Calculated properties

KAl4O2N3 in P-4m2 by r²SCAN+rVV10 → ρ 3.23 g/cm³, E<sub>hull</sub> (compound itself excluded from the hull) 84 meV per atom, cohesive energy 5.66 eV atom⁻¹
NaBC<sub>7</sub> in Pmm2, orthorhombic by r²SCAN → ρ 1.94 g/cm³, E<sub>hull</sub> (compound itself excluded from the hull) 12 meV per atom, cohesive energy 6.83 eV atom⁻¹
Ti<sub>5</sub>C<sub>4</sub>N in R-3m, rhombohedral by r²SCAN → ρ 5.00 g/cm³, E<sub>hull</sub> (compound itself excluded from the hull) 8 meV per atom, cohesive energy 7.06 eV atom⁻¹, total DOS at the Fermi energy 0.20 per eV per atom
Rh in P4<sub>1</sub>32, cubic by r²SCAN → ρ 12.09 g/cm³, E<sub>hull</sub> (compound itself excluded from the hull) 189 meV per atom, cohesive energy 5.25 eV atom⁻¹, total DOS at the Fermi energy 1.70 per eV per atom; vs experiment: Rh (Fm-3m): cohesive energy = 5.98 eV per atom (heat of sublimation); Rh (fcc, Fm-3m): density = 12.45 g/cm³
Ce2ThCmO8 in P4/mmm by r²SCAN → ρ 8.99 g/cm³, E<sub>hull</sub> (compound itself excluded from the hull) 12 meV per atom, cohesive energy 7.02 eV atom⁻¹
Fe5Co3 in Im-3m by r²SCAN → ρ 8.30 g/cm³, E<sub>hull</sub> (compound itself excluded from the hull) -1 meV per atom, cohesive energy 4.87 eV atom⁻¹, total DOS at the Fermi energy 0.24 per eV per atom
HfGeTe in P4/nmm, tetragonal by GGA-PBEsol → ρ 10.12 g/cm³, total DOS at the Fermi energy 0.16 per eV per atom; vs experiment: density = 9.88 g/cm³ (tetragonal, X-ray density)
BaIr<sub>2</sub>Al<sub>9</sub> in P6/mmm, hexagonal by r²SCAN → ρ 5.45 g/cm³, cohesive energy 4.68 eV atom⁻¹, total DOS at the Fermi energy 0.125 per eV per atom